DFT results

Compound & Space group & System & Method & Remark & Result \\
\hline
ordered In0.5Ga0.5Sb & P3m1 & superlattice, 1/1 stacking & PBEsol+D3(BJ) & doubtful: it includes the strain energy of another functional's geometry & energy of formation 0.00 eV/atom \\
ordered Hf0.5Zr0.5H2 & R-3m & - & PET-MAD-S 1.6 (machine-learned potential) & - & shear modulus (Hill average) 25.26 GPa; Young's modulus (Hill average) 70.13 GPa; elastic constant C11 159.7 GPa; elastic constant C12 86.08 GPa; elastic constant C13 69.24 GPa; elastic constant C33 173.8 GPa \\
C3HfNbTa & P3m1 & - & DFT-PBEsol & - & computed band gap 0.00 eV \\
Mo2SSe2Te & Pm & - & DFT (LDA) & - & volume 20.2 Å³/atom \\
ordered W0.5Mo0.5Se2 & P-6m2 & - & PBE+D3(BJ) & - & energy of formation -0.62 eV/atom \\
MoSeTe & - & sheet & DFT (LDA) & doubtful & ionization energy 5.61 eV \\
AuCsO & Cmcm & - & r2SCAN+D3(BJ) & - & mean electron mass 0.92 m_e \\
indium monosulfide & - & sheet, two monolayers stacked with a 180° twist, sulfur over hollow sites & HSE06@PBE & - & computed band gap 2.05 eV \\
Mo2S4Se3TeW2 & Pm & superlattice, 1/1 stacking & DFT (LDA) & doubtful & mean electron mass 0.69 m_e \\
Bi2STe2 & - & sheet, bilayer, parallel stacking, Te over S & HSE06@PBE & - & computed smallest direct gap 1.066 eV \\
Bi2Se2Te & - & sheet, two monolayers stacked with a 180° twist, selenium above tellurium & HSE06@PBE & - & computed band gap 1.34 eV \\
Ge2SSeSn2Te2 & Pm & superlattice, 4/4 stacking & rev-vdW-DF2 & - & volume 27.4 Å³/atom \\
LiNaTe4Zn3 & P-43m & superlattice, 1/1 stacking & PET-OMAD-S (machine-learned potential) & - & energy of formation -0.52 eV/atom \\
ordered GaTe0.5Se0.5 & - & sheet, two monolayers stacked with a 180° twist, selenium above gallium & PBE+D3(BJ) & - & lattice constant a 3.933 Å; mean distance to the nearest neighbour 2.518 Å; height between the outermost atoms 13.08 Å; spacing of the two layers' centres 8.160 Å \\
O6TeW & R-3 & superlattice, 1/1 stacking & DFT-r2SCAN & - & hole mass (harmonic mean over directions) 4.492 m_e \\
BiK2La2Sb & Pmm2 & superlattice, 2/2 stacking & DFT-PBEsol & - & volume 35.6 Å³/atom \\